Computed values

Task: estimate the GGA-PBEsol result for cubic perovskite lanthanum aluminate (uniaxially strained by +1% along [110]) (remark: doubtful).
Answer: harmonic average of the effective mass of holes over crystal directions 0.885 m_0

Q: What does GGA-PBEsol give for CaPbHf2O6 (Amm2)?
A: The harmonic average of the effective mass of holes over crystal directions is 0.610 m_0.

Task: estimate the GLLB-SC result for trigonal AlBN2 (P3m1) (+1.5% equibiaxial strain in (0001)).
Answer: harmonic average of the effective mass of holes over crystal directions 0.936 m_0

Task: estimate the GGA-PBEsol result for cubic SnSiO4 (F-43m) (remark: doubtful).
Answer: harmonic average of the effective mass of holes over crystal directions 2.526 m_0

Task: estimate the LDA result for orthorhombic GeSi7 (Pmm2) ([100]–[010] shear strain: +1.5%).
Answer: harmonic average of the effective mass of holes over crystal directions 0.213 m_0, total energy per atom referenced to zero strain 0.695 meV per atom and tangential stress 0.750 GPa

Q: What does r²SCAN give for orthorhombic Al4HfTiO10 (Amm2) (+2.4% equibiaxial strain in (001), other strain components zero)?
A: The harmonic average of the effective mass of holes over crystal directions is 1.111 m_0.

Task: estimate the GGA-PBE result for monoclinic Sn2GeSi3N8 (Pm) ([010]–[100] shear strain: +2.25%) (remark: doubtful).
Answer: harmonic average of the effective mass of holes over crystal directions 1.586 m_0